Relaxed structures from a DFT study of Fe on C's site in SiC (P63mc)

They can include metastable forms and reference structures, such as a clean host or a free molecule. Learned potentials proposed many of the starting structures, and made any amorphous part.

A periodic cell (C47FeSi48, charge +2, net moment 2 μB), relaxed in DD-RSH-CAM with forces of up to 0.20 eV/Å left:
96
Lattice="0 0 10.0772 9.2335 5.3309 0 0 10.6619 0" pbc="T T T"
Si 4.605 2.659 0.003
Si 3.065 5.321 0
Si 4.606 7.981 0.003
Si 6.139 10.656 0
Si 9.214 10.661 0.003
Fe 0.782 0.451 1.543
C 1.522 2.65 1.896
C 4.61 2.663 1.89
C 3.087 5.3 1.886
C 6.184 5.341 1.877
C 1.551 7.913 1.885
C 4.602 7.99 1.894
C 7.628 8.05 1.885
C 3.054 10.655 1.896
C 6.13 10.685 1.887
C 9.221 10.653 1.894
C 7.716 13.346 1.877
Si 4.636 4.43 2.522
Si 1.537 4.456 2.532
Si 3.101 7.049 2.528
Si 6.133 7.109 2.528
Si 4.626 9.766 2.532
Si 7.655 9.823 2.528
Si 9.222 12.419 2.528
Si 6.152 12.462 2.522
Si 7.773 15.148 2.473
Si 3.088 1.784 2.562
Si 9.128 7.416 2.702
Si 1.751 9.528 2.702
C 3.068 1.772 4.44
C 1.536 4.44 4.42
C 4.617 4.436 4.409
C 7.715 4.454 4.38
C 3.077 7.094 4.417
C 6.148 7.109 4.417
C 4.612 9.772 4.42
C 7.682 9.78 4.417
C 6.149 12.444 4.409
C 9.23 12.432 4.417
C 9.216 7.142 4.502
C 1.559 9.742 4.502
Si 4.62 2.668 5.049
Si 3.082 5.32 5.045
Si 6.154 5.327 5.017
Si 9.227 5.328 5.04
Si 4.609 7.991 5.046
Si 6.148 10.671 5.045
Si 9.225 10.658 5.046
Si 7.689 13.328 5.017
Si 1.551 2.683 5.078
Si 1.54 7.945 5.078
Si 7.651 8.023 5.078
Si 3.098 10.664 5.078
C 4.607 2.66 6.934
C 3.068 5.318 6.931
C 6.136 5.319 6.903
C 9.218 5.322 6.937
C 1.539 7.967 6.941
C 4.605 7.99 6.931
C 7.669 8.012 6.941
C 6.139 10.66 6.93
C 9.222 10.655 6.931
C 7.675 13.316 6.903
C 1.531 2.664 6.955
C 3.073 10.655 6.955
Si 1.537 0.887 7.54
Si 6.146 3.548 7.55
Si 7.645 6.233 7.501
Si 9.22 14.165 7.502
Si 3.078 3.55 7.569
Si 1.531 6.194 7.571
Si 4.602 6.211 7.554
Si 3.071 8.869 7.563
Si 6.13 8.89 7.571
Si 9.217 8.887 7.563
Si 7.68 11.541 7.554
Si 4.613 11.552 7.569
C 6.145 3.548 9.45
C 7.623 6.24 9.399
C 9.214 14.143 9.399
C 1.52 0.878 9.468
C 3.068 3.543 9.463
C 1.526 6.203 9.463
C 4.597 6.209 9.451
C 3.067 8.867 9.457
C 6.135 8.882 9.463
C 9.213 8.885 9.457
C 4.602 11.547 9.463
C 7.675 11.538 9.452
Si 9.124 5.268 9.679
Si 1.517 2.691 10.059
Si 6.122 5.321 10.069
Si 1.539 7.975 10.068
Si 7.676 8.008 10.068
Si 3.088 10.63 10.059
Si 7.668 13.304 10.069

A periodic cell (C47FeSi48, charge +1, net moment 1 μB), relaxed in DD-RSH-CAM with forces of up to 0.14 eV/Å left:
96
Lattice="0 0 10.0772 9.2335 5.3309 0 0 10.6619 0" pbc="T T T"
Si 4.601 2.666 0.007
Si 3.063 5.326 0.006
Si 1.53 7.993 0.005
Si 4.604 7.988 0.005
Si 7.671 8.005 -0.001
Si 6.142 10.665 0.007
Si 9.215 10.661 0.008
Fe 0.84 11.049 1.493
C 1.532 2.651 1.898
C 4.618 2.667 1.893
C 3.09 5.308 1.892
C 6.197 5.347 1.873
C 1.56 7.931 1.903
C 4.604 7.997 1.894
C 7.64 8.049 1.893
C 3.063 10.654 1.908
C 6.142 10.687 1.893
C 9.227 10.653 1.897
C 7.729 13.351 1.878
Si 7.84 15.182 2.442
Si 1.539 4.44 2.531
Si 4.647 4.437 2.517
Si 0 7.092 2.53
Si 3.099 7.062 2.531
Si 6.14 7.116 2.522
Si 4.622 9.776 2.534
Si 7.667 9.809 2.53
Si 6.165 12.47 2.52
Si 3.087 1.783 2.559
Si 9.139 7.279 2.647
Si 1.699 9.568 2.742
C 1.54 4.441 4.422
C 4.622 4.436 4.405
C 7.726 4.46 4.372
C 0.005 7.105 4.423
C 3.084 7.094 4.424
C 6.152 7.112 4.413
C 4.621 9.777 4.427
C 7.687 9.786 4.42
C 3.069 12.432 4.441
C 6.155 12.45 4.409
C 9.215 7.145 4.487
C 1.577 9.729 4.548
Si 0.003 0.004 5.039
Si 4.62 2.668 5.046
Si 3.086 5.319 5.044
Si 6.163 5.327 5.005
Si 4.617 7.995 5.046
Si 6.155 10.677 5.045
Si 9.231 10.661 5.047
Si 7.697 13.339 5.013
Si 1.541 2.677 5.07
Si 1.55 7.945 5.095
Si 7.665 8.024 5.065
Si 3.104 10.662 5.091
C 4.607 2.664 6.934
C 3.067 5.32 6.933
C 6.132 5.32 6.89
C 9.214 5.329 6.935
C 4.605 7.996 6.933
C 7.668 8.019 6.93
C 6.142 10.668 6.933
C 9.225 10.657 6.935
C 7.678 13.323 6.903
C 1.528 2.663 6.952
C 1.538 7.968 6.955
C 3.074 10.661 6.966
Si 6.147 3.553 7.547
Si 7.636 6.239 7.49
Si 9.219 14.18 7.513
Si 1.529 0.887 7.556
Si 3.073 3.551 7.569
Si 1.531 6.2 7.579
Si 4.602 6.214 7.551
Si 3.071 8.874 7.572
Si 6.134 8.895 7.569
Si 9.216 8.885 7.566
Si 7.684 11.549 7.555
Si 4.613 11.556 7.573
C 6.141 3.552 9.449
C 4.589 6.216 9.449
C 7.582 6.26 9.36
C 9.208 14.167 9.4
C 1.512 0.88 9.466
C 3.063 3.55 9.462
C 1.523 6.213 9.471
C 3.065 8.877 9.464
C 6.133 8.893 9.463
C 9.213 8.882 9.461
C 7.679 11.545 9.453
C 4.604 11.554 9.466
Si 9.067 5.301 9.741
Si 1.516 2.684 10.072
Si 6.115 5.33 10.066
Si 3.086 10.641 10.067
Si 7.673 13.314 10.071

A periodic cell (C47FeSi48, charge -1, net moment 1 μB), relaxed in DD-RSH-CAM:
96
Lattice="0 0 10.0772 9.2335 5.3309 0 0 10.6619 0" pbc="T T T"
Si 1.514 8.02 0.013
Si 7.702 7.964 0.012
Si 8.86 5.116 0.321
Fe 1.278 0.737 1.282
C 1.605 2.74 1.888
C 4.627 2.671 1.883
C 3.058 5.339 1.885
C 6.053 5.346 1.875
C 1.534 7.958 1.905
C 4.603 7.992 1.888
C 7.659 8.011 1.904
C 6.152 10.639 1.885
C 3.176 10.683 1.888
C 9.223 10.652 1.888
C 7.657 13.231 1.876
Si 7.617 4.397 2.289
Si 4.575 4.444 2.518
Si 1.537 4.46 2.515
Si 3.076 7.096 2.526
Si 6.13 7.103 2.518
Si 4.63 9.763 2.515
Si 7.684 9.776 2.526
Si 6.136 12.402 2.518
Si 9.217 12.42 2.519
Si 3.12 1.802 2.561
Si 9.226 7.208 2.558
Si 1.622 9.717 2.558
C 7.722 4.458 4.295
C 3.069 1.772 4.435
C 4.61 4.435 4.41
C 1.537 4.451 4.41
C 3.078 7.104 4.421
C 6.151 7.109 4.411
C 9.222 7.132 4.439
C 1.554 9.75 4.439
C 4.622 9.767 4.41
C 7.691 9.775 4.421
C 6.146 12.436 4.41
C 9.232 12.434 4.412
Si 0.002 0.001 5.008
Si 1.532 2.677 5.046
Si 4.612 2.663 5.042
Si 0 5.33 5.039
Si 3.075 5.329 5.039
Si 6.172 5.324 4.992
Si 4.616 7.996 5.039
Si 3.084 10.649 5.046
Si 6.152 10.659 5.039
Si 7.696 13.344 4.993
Si 1.539 7.985 5.056
Si 7.685 8.001 5.055
C 1.534 2.666 6.926
C 4.611 2.661 6.923
C 3.074 5.332 6.921
C 6.16 5.321 6.896
C 9.226 5.326 6.92
C 1.528 7.99 6.94
C 4.613 7.995 6.923
C 7.684 7.989 6.939
C 3.076 10.657 6.926
C 6.154 10.657 6.921
C 9.23 10.659 6.923
C 7.688 13.335 6.897
Si 6.152 3.552 7.545
Si 4.616 6.216 7.542
Si 7.691 11.55 7.542
Si 1.536 0.886 7.584
Si 3.076 3.557 7.556
Si 1.533 6.218 7.567
Si 7.691 6.204 7.573
Si 3.072 8.881 7.557
Si 6.152 8.879 7.567
Si 9.228 8.881 7.556
Si 4.618 11.546 7.556
Si 9.218 14.22 7.573
C 1.685 0.973 9.408
C 6.144 3.547 9.444
C 3.099 3.596 9.443
C 4.588 6.23 9.431
C 3.073 8.874 9.45
C 9.222 8.886 9.449
C 4.664 11.547 9.443
C 7.689 11.52 9.431
C 1.527 6.225 9.46
C 7.626 6.204 9.456
C 6.155 8.872 9.46
C 9.187 14.164 9.457
Si 1.552 2.714 10.024
Si 3.127 10.649 10.025
Si 4.609 2.661 10.069
Si 6.099 5.332 10.065
Si 3.067 5.353 10.074
Si 4.61 7.991 10.074
Si 6.169 10.642 10.074
Si 9.225 10.659 10.074
Si 7.667 13.277 10.065

A periodic cell (C47FeSi48, charge -2), relaxed in DD-RSH-CAM with forces of up to 0.18 eV/Å left:
96
Lattice="0 0 10.0772 9.2335 5.3309 0 0 10.6619 0" pbc="T T T"
Si 4.606 2.659 0.001
Si 3.07 5.353 0.007
Si 1.512 8.024 0.021
Si 4.608 7.996 0.003
Si 7.704 7.958 0.02
Si 6.171 10.644 0.007
Si 9.229 10.654 0.003
Si 8.968 5.178 0.385
Fe 1.356 11.443 1.315
C 4.615 2.664 1.891
C 1.594 2.758 1.879
C 3.057 5.347 1.895
C 6.048 5.341 1.883
C 1.525 7.964 1.909
C 4.599 7.992 1.893
C 7.659 7.999 1.908
C 6.159 10.633 1.895
C 9.22 10.649 1.893
C 3.186 10.664 1.879
C 7.65 13.229 1.883
Si 7.619 4.398 2.315
Si 0.015 1.836 2.529
Si 1.536 4.45 2.511
Si 4.57 4.439 2.522
Si 3.064 7.107 2.53
Si 6.13 7.1 2.519
Si 1.598 9.756 2.53
Si 4.621 9.767 2.511
Si 7.688 9.761 2.53
Si 6.13 12.399 2.521
Si 9.214 12.42 2.52
Si 3.089 1.784 2.555
C 7.715 4.453 4.312
C 3.065 1.769 4.432
C 4.606 4.434 4.417
C 1.536 4.453 4.412
C 3.073 7.107 4.428
C 6.147 7.104 4.416
C 9.218 7.126 4.434
C 1.547 9.75 4.434
C 4.625 9.765 4.412
C 7.692 9.769 4.428
C 6.143 12.433 4.417
C 9.226 12.433 4.416
Si 0.002 0 5.011
Si 1.524 2.673 5.042
Si 4.607 2.659 5.044
Si 3.072 5.331 5.044
Si 6.169 5.32 5.004
Si 4.615 7.995 5.042
Si 3.077 10.645 5.042
Si 6.153 10.656 5.044
Si 9.231 10.66 5.042
Si 7.692 13.343 5.004
Si 1.531 7.992 5.055
Si 7.687 7.991 5.055
C 1.527 2.666 6.924
C 4.607 2.659 6.928
C 3.069 5.33 6.928
C 6.158 5.319 6.91
C 9.223 5.324 6.915
C 1.522 7.991 6.944
C 4.611 7.995 6.929
C 7.681 7.983 6.944
C 3.072 10.651 6.923
C 6.151 10.654 6.928
C 9.229 10.657 6.929
C 7.686 13.334 6.911
Si 1.531 0.883 7.598
Si 3.069 3.55 7.564
Si 6.149 3.549 7.558
Si 1.53 6.219 7.574
Si 4.614 6.215 7.55
Si 7.7 6.197 7.59
Si 3.065 8.88 7.564
Si 6.152 8.876 7.574
Si 9.224 8.875 7.563
Si 4.609 11.544 7.564
Si 7.69 11.549 7.55
Si 9.218 14.23 7.59
C 1.704 0.983 9.38
C 3.101 3.6 9.45
C 4.595 6.233 9.439
C 4.669 11.547 9.45
C 7.695 11.525 9.439
C 6.144 3.547 9.456
C 1.529 6.226 9.465
C 7.65 6.196 9.478
C 3.071 8.879 9.454
C 6.157 8.872 9.465
C 9.224 8.881 9.454
C 9.192 14.188 9.479
Si 1.558 2.698 10.029
Si 3.117 10.662 10.029
Si 6.116 5.332 10.076
Si 7.676 13.292 10.076

A periodic cell (C47FeSi48, charge +4), relaxed in DD-RSH-CAM with forces of up to 0.13 eV/Å left:
96
Lattice="0 0 10.0772 9.2335 5.3309 0 0 10.6619 0" pbc="T T T"
Si 4.609 2.663 0
Si 3.068 5.343 0.001
Si 4.617 7.975 0.003
Si 6.159 10.649 0
Si 9.214 10.675 0.004
Fe 1.299 0.758 1.28
C 1.531 2.653 1.887
C 4.624 2.671 1.893
C 3.061 5.316 1.891
C 6.155 5.341 1.883
C 1.518 7.964 1.892
C 4.592 7.983 1.894
C 7.651 7.995 1.89
C 9.209 10.649 1.895
C 3.064 10.661 1.889
C 6.124 10.655 1.89
C 7.701 13.322 1.883
Si 4.589 4.437 2.545
Si 3.075 7.078 2.545
Si 6.123 7.111 2.549
Si 7.666 9.789 2.545
Si 6.134 12.418 2.543
Si 9.22 12.413 2.549
Si 7.481 4.319 2.612
Si 1.514 4.477 2.557
Si 1.636 9.619 2.65
Si 4.627 9.734 2.556
Si 3.149 12.476 2.602
Si 9.14 7.281 2.656
C 1.527 4.436 4.429
C 4.603 4.437 4.424
C 7.681 4.437 4.423
C 3.064 7.099 4.426
C 6.137 7.107 4.427
C 4.599 9.769 4.431
C 7.677 9.769 4.426
C 6.142 12.432 4.423
C 9.222 12.427 4.427
C 3.07 1.775 4.451
C 9.212 7.117 4.465
C 1.531 9.756 4.463
Si 9.22 5.324 5.046
Si 1.54 2.677 5.07
Si 4.62 2.669 5.065
Si 3.067 5.328 5.056
Si 6.12 5.343 5.055
Si 1.528 7.956 5.07
Si 4.597 7.989 5.057
Si 7.649 8.011 5.073
Si 3.085 10.659 5.068
Si 6.144 10.657 5.056
Si 9.216 10.652 5.056
Si 7.685 13.293 5.054
C 4.608 2.663 6.939
C 3.064 5.327 6.936
C 6.135 5.321 6.929
C 9.211 5.32 6.943
C 1.528 7.98 6.942
C 4.603 7.989 6.935
C 7.672 7.998 6.943
C 6.142 10.655 6.936
C 9.219 10.656 6.935
C 7.674 13.316 6.928
C 1.524 2.667 6.951
C 3.069 10.654 6.951
Si 1.535 0.888 7.503
Si 7.649 6.228 7.52
Si 9.217 14.173 7.52
Si 6.143 3.548 7.558
Si 3.08 3.561 7.551
Si 1.525 6.203 7.567
Si 4.598 6.217 7.561
Si 3.07 8.863 7.552
Si 6.132 8.884 7.567
Si 9.208 8.892 7.551
Si 7.681 11.537 7.561
Si 4.62 11.552 7.55
C 1.546 0.895 9.449
C 3.088 3.568 9.449
C 7.64 6.225 9.44
C 9.204 8.897 9.45
C 4.631 11.555 9.447
C 9.212 14.165 9.439
C 6.142 3.547 9.456
C 1.526 6.212 9.464
C 4.605 6.212 9.459
C 3.073 8.857 9.451
C 6.142 8.878 9.463
C 7.681 11.544 9.459
Si 9.118 5.265 9.775
Si 1.53 2.792 10.008
Si 3.184 10.593 10.018
Si 6.116 5.31 10.065
Si 1.536 7.977 10.076
Si 7.675 8.005 10.074
Si 7.656 13.304 10.065

A periodic cell (C47FeSi48, charge +4, net moment 4 μB), relaxed in DD-RSH-CAM with forces of up to 0.21 eV/Å left:
96
Lattice="0 0 10.0772 9.2335 5.3309 0 0 10.6619 0" pbc="T T T"
Si 4.61 2.664 0.003
Si 3.068 5.336 0
Si 4.616 7.976 0.004
Si 6.154 10.652 0.001
Si 9.213 10.673 0.004
Fe 1.173 11.335 1.34
C 1.515 2.648 1.9
C 4.617 2.668 1.893
C 3.067 5.309 1.888
C 6.163 5.344 1.879
C 1.527 7.938 1.888
C 4.598 7.986 1.895
C 7.637 8.017 1.887
C 3.051 10.652 1.901
C 6.128 10.666 1.889
C 9.214 10.653 1.895
C 7.706 13.331 1.88
Si 4.608 4.434 2.539
Si 1.523 4.475 2.548
Si 3.095 7.061 2.545
Si 6.124 7.109 2.546
Si 4.636 9.746 2.548
Si 7.662 9.814 2.545
Si 6.141 12.439 2.539
Si 9.217 12.415 2.546
Si 3.135 1.811 2.601
Si 7.575 4.376 2.57
Si 9.115 7.4 2.72
Si 1.725 9.529 2.72
C 1.528 4.434 4.426
C 4.606 4.436 4.417
C 7.69 4.442 4.41
C 3.067 7.095 4.426
C 6.139 7.108 4.426
C 4.603 9.771 4.426
C 7.677 9.774 4.426
C 6.143 12.438 4.418
C 9.223 12.428 4.426
C 3.071 1.774 4.452
C 9.209 7.127 4.495
C 1.542 9.745 4.496
Si 6.127 5.337 5.043
Si 7.684 13.303 5.044
Si 1.55 2.681 5.08
Si 4.622 2.67 5.064
Si 3.072 5.321 5.055
Si 9.214 5.321 5.052
Si 1.529 7.938 5.088
Si 4.6 7.99 5.056
Si 7.637 8.02 5.087
Si 3.095 10.664 5.08
Si 6.143 10.666 5.055
Si 9.219 10.654 5.056
C 4.609 2.663 6.94
C 3.063 5.321 6.936
C 6.132 5.321 6.918
C 9.21 5.32 6.941
C 1.532 7.97 6.947
C 4.602 7.988 6.935
C 7.668 8.007 6.946
C 6.14 10.657 6.936
C 9.217 10.655 6.935
C 7.671 13.316 6.919
C 1.524 2.666 6.955
C 3.072 10.651 6.955
Si 1.536 0.887 7.507
Si 7.639 6.233 7.51
Si 9.216 14.165 7.509
Si 6.144 3.55 7.556
Si 3.081 3.555 7.555
Si 1.526 6.195 7.569
Si 4.597 6.213 7.558
Si 3.07 8.861 7.556
Si 6.127 8.888 7.569
Si 9.209 8.893 7.556
Si 7.679 11.54 7.558
Si 4.619 11.554 7.555
C 1.532 0.886 9.438
C 7.627 6.237 9.419
C 9.212 14.152 9.419
C 6.142 3.549 9.454
C 3.084 3.56 9.455
C 1.526 6.208 9.465
C 4.599 6.213 9.457
C 3.071 8.858 9.453
C 6.139 8.882 9.464
C 9.206 8.895 9.453
C 7.678 11.543 9.458
C 4.625 11.555 9.454
Si 9.114 5.265 9.683
Si 1.528 2.759 9.998
Si 3.155 10.607 9.997
Si 6.115 5.315 10.064
Si 1.536 7.976 10.067
Si 7.673 8.008 10.067
Si 7.658 13.305 10.065

A periodic cell (C47FeSi48, charge -4), relaxed in DD-RSH-CAM with forces of up to 0.21 eV/Å left:
96
Lattice="0 0 10.0772 9.2335 5.3309 0 0 10.6619 0" pbc="T T T"
Si 0.005 5.327 0.008
Si 6.17 5.321 0.03
Si 3.085 5.359 0.016
Si 1.516 8.027 0.014
Si 4.615 8 0.01
Si 7.713 7.959 0.011
Si 6.18 10.651 0.017
Si 4.616 13.324 0.006
Si 7.689 13.329 0.024
Si 8.94 15.819 0.357
Fe 1.377 0.801 1.256
C 4.617 2.668 1.897
C 1.594 2.76 1.877
C 6.113 5.336 1.913
C 3.078 5.357 1.899
C 1.516 7.975 1.902
C 4.611 7.995 1.896
C 7.667 7.995 1.905
C 6.159 10.636 1.899
C 3.161 10.656 1.883
C 9.231 10.654 1.896
C 7.661 13.24 1.897
Si 7.766 15.084 2.374
Si 0.015 1.78 2.511
Si 1.545 4.449 2.499
Si 4.605 4.45 2.525
Si 3.065 7.121 2.519
Si 6.142 7.089 2.527
Si 1.426 9.791 2.516
Si 4.6 9.771 2.498
Si 7.694 9.76 2.523
Si 3.085 12.437 2.546
Si 6.143 12.408 2.518
Si 9.21 12.438 2.524
C 3.057 1.765 4.428
C 1.523 4.449 4.407
C 4.581 4.429 4.42
C 7.634 4.409 4.414
C 3.064 7.104 4.418
C 6.138 7.089 4.427
C 9.206 7.1 4.42
C 1.516 9.757 4.427
C 4.612 9.755 4.407
C 7.684 9.766 4.419
C 6.124 12.412 4.416
C 9.206 12.435 4.423
Si 1.51 2.662 5.029
Si 4.603 2.656 5.044
Si 3.06 5.328 5.041
Si 6.142 5.289 5.044
Si 1.523 7.999 5.04
Si 4.607 7.987 5.043
Si 7.686 7.985 5.041
Si 3.058 10.636 5.029
Si 6.14 10.647 5.04
Si 9.221 10.661 5.04
Si 7.65 13.337 5.04
Si 9.187 15.964 5.01
C 1.527 2.668 6.91
C 4.612 2.662 6.924
C 3.069 5.332 6.932
C 6.14 5.335 6.937
C 9.216 5.323 6.915
C 1.531 7.992 6.923
C 4.612 7.993 6.933
C 7.688 7.994 6.923
C 3.074 10.65 6.91
C 6.151 10.652 6.931
C 9.23 10.66 6.928
C 7.688 13.312 6.934
Si 9.227 8.876 7.548
Si 3.072 3.545 7.566
Si 6.153 3.553 7.558
Si 1.53 6.226 7.572
Si 4.615 6.221 7.579
Si 7.692 6.213 7.579
Si 3.065 8.884 7.55
Si 6.157 8.873 7.573
Si 1.534 11.546 7.582
Si 4.605 11.547 7.566
Si 7.696 11.545 7.575
Si 9.225 14.217 7.579
C 1.762 11.677 9.341
C 7.652 6.225 9.438
C 3.078 8.88 9.444
C 9.231 8.888 9.442
C 9.214 14.169 9.44
C 3.112 3.61 9.453
C 1.539 6.226 9.463
C 4.614 6.232 9.466
C 6.163 8.877 9.465
C 4.682 11.549 9.452
C 7.705 11.531 9.459
C 6.149 14.21 9.455
Si 1.566 2.706 10.023
Si 3.13 10.663 10.033

A periodic cell (C47FeSi48, charge -4), relaxed in DD-RSH-CAM:
96
Lattice="0 0 10.0772 9.2335 5.3309 0 0 10.6619 0" pbc="T T T"
Si 0.01 5.326 0.009
Si 6.177 5.325 0.042
Si 3.085 5.356 0.019
Si 1.525 8.035 0.025
Si 4.617 7.997 0.014
Si 7.718 7.961 0.019
Si 6.178 10.653 0.013
Si 4.627 13.331 0.003
Si 7.692 13.316 0.018
Si 8.923 15.807 0.321
Fe 1.36 11.387 1.298
C 3.238 10.738 1.828
C 4.631 2.701 1.89
C 1.604 2.756 1.885
C 0.001 5.306 1.896
C 6.157 5.338 1.927
C 3.088 5.355 1.903
C 1.512 7.945 1.896
C 4.613 7.991 1.896
C 7.672 8.009 1.909
C 6.15 10.627 1.899
C 7.644 13.189 1.878
Si 7.853 14.999 2.378
Si 0.024 1.821 2.521
Si 1.555 4.453 2.505
Si 4.633 4.466 2.523
Si 3.062 7.128 2.515
Si 6.148 7.092 2.524
Si 4.575 9.775 2.494
Si 7.69 9.764 2.52
Si 3.113 12.442 2.522
Si 6.127 12.397 2.507
Si 9.208 12.424 2.513
Si 1.062 9.704 2.564
C 3.06 1.771 4.415
C 4.592 4.439 4.422
C 7.649 4.435 4.413
C 1.528 4.454 4.411
C 3.066 7.112 4.42
C 6.143 7.103 4.427
C 9.206 7.12 4.437
C 1.5 9.753 4.449
C 4.611 9.759 4.407
C 7.685 9.772 4.42
C 6.127 12.425 4.412
C 9.211 12.434 4.416
Si 1.519 2.667 5.028
Si 4.597 2.66 5.034
Si 3.065 5.336 5.039
Si 6.147 5.313 5.038
Si 9.193 5.316 5.039
Si 1.518 8.001 5.045
Si 4.608 7.996 5.04
Si 7.683 7.996 5.049
Si 3.048 10.637 5.004
Si 6.139 10.653 5.033
Si 9.223 10.665 5.037
Si 7.666 13.343 5.021
C 1.529 2.668 6.912
C 4.607 2.667 6.919
C 3.071 5.333 6.93
C 6.139 5.332 6.933
C 9.216 5.33 6.931
C 1.53 7.985 6.933
C 4.611 7.992 6.934
C 7.681 7.995 6.934
C 3.075 10.651 6.899
C 6.152 10.653 6.92
C 9.229 10.658 6.927
C 7.681 13.318 6.92
Si 3.07 3.549 7.569
Si 6.152 3.554 7.565
Si 1.533 6.22 7.577
Si 4.615 6.217 7.581
Si 7.691 6.211 7.582
Si 3.068 8.889 7.562
Si 6.152 8.88 7.576
Si 9.229 8.875 7.56
Si 1.54 11.544 7.589
Si 7.69 11.545 7.566
Si 4.611 11.55 7.552
Si 9.223 14.217 7.574
C 0.004 3.553 9.449
C 7.651 6.227 9.435
C 7.709 11.523 9.448
C 4.697 11.565 9.424
C 1.755 11.658 9.354
C 9.214 14.158 9.429
C 3.109 3.603 9.455
C 1.545 6.227 9.464
C 4.619 6.226 9.469
C 3.089 8.887 9.451
C 6.166 8.876 9.467
C 6.16 14.217 9.455
Si 1.563 2.683 10.04
Si 3.152 10.681 10.049

A periodic cell (C47FeSi48, charge +4, net moment 4 μB), relaxed in DD-RSH-CAM with forces of up to 0.12 eV/Å left:
96
Lattice="0 0 10.0772 9.2335 5.3309 0 0 10.6619 0" pbc="T T T"
Si 4.614 2.664 0
Si 3.073 5.332 0.003
Si 4.614 7.983 0.005
Si 6.154 10.657 0.003
Si 9.22 10.666 0.005
Fe 1.127 0.65 1.42
C 1.526 2.66 1.893
C 4.624 2.67 1.886
C 3.077 5.309 1.887
C 6.171 5.346 1.875
C 1.539 7.925 1.885
C 4.598 7.99 1.891
C 7.632 8.032 1.885
C 9.218 10.649 1.891
C 3.066 10.653 1.893
C 6.134 10.672 1.887
C 7.714 13.334 1.876
Si 4.616 4.436 2.53
Si 1.532 4.462 2.538
Si 3.093 7.062 2.534
Si 6.127 7.117 2.537
Si 4.63 9.758 2.538
Si 7.662 9.809 2.534
Si 6.148 12.442 2.53
Si 9.227 12.41 2.537
Si 3.131 1.808 2.579
Si 7.601 4.389 2.551
Si 9.117 7.35 2.679
Si 1.691 9.551 2.679
C 3.069 1.773 4.439
C 1.531 4.434 4.42
C 4.611 4.436 4.412
C 7.695 4.443 4.397
C 3.07 7.093 4.419
C 6.141 7.109 4.42
C 4.605 9.771 4.42
C 7.678 9.775 4.42
C 6.146 12.438 4.411
C 9.227 12.427 4.42
C 9.207 7.125 4.482
C 1.54 9.742 4.483
Si 3.068 5.32 5.048
Si 6.131 5.336 5.036
Si 9.22 5.324 5.044
Si 4.598 7.989 5.049
Si 6.14 10.661 5.048
Si 9.217 10.65 5.049
Si 7.685 13.305 5.036
Si 1.538 2.675 5.07
Si 4.614 2.665 5.053
Si 1.531 7.946 5.076
Si 7.646 8.015 5.076
Si 3.085 10.658 5.07
C 1.528 2.662 6.947
C 3.071 5.319 6.929
C 6.14 5.322 6.912
C 9.214 5.319 6.934
C 1.536 7.971 6.94
C 4.606 7.99 6.929
C 7.671 8.006 6.94
C 3.07 10.654 6.947
C 6.143 10.66 6.929
C 9.224 10.654 6.929
C 4.613 13.324 6.929
C 7.68 13.317 6.911
Si 1.525 0.881 7.533
Si 7.647 6.227 7.519
Si 9.216 14.172 7.519
Si 3.07 3.548 7.561
Si 6.14 3.546 7.557
Si 1.522 6.195 7.572
Si 4.595 6.211 7.561
Si 3.063 8.863 7.562
Si 6.125 8.884 7.572
Si 9.206 8.884 7.563
Si 4.607 11.548 7.56
Si 7.675 11.537 7.561
C 6.145 3.548 9.448
C 3.081 3.556 9.448
C 7.631 6.234 9.417
C 4.619 11.552 9.448
C 9.214 14.154 9.417
C 1.529 0.883 9.452
C 1.528 6.203 9.458
C 4.601 6.212 9.451
C 3.068 8.864 9.452
C 6.136 8.884 9.458
C 9.211 8.887 9.452
C 7.68 11.541 9.452
Si 9.121 5.266 9.76
Si 1.533 2.736 10.026
Si 3.135 10.622 10.026
Si 6.123 5.319 10.064
Si 1.539 7.973 10.071
Si 7.675 8.008 10.071
Si 7.669 13.305 10.064
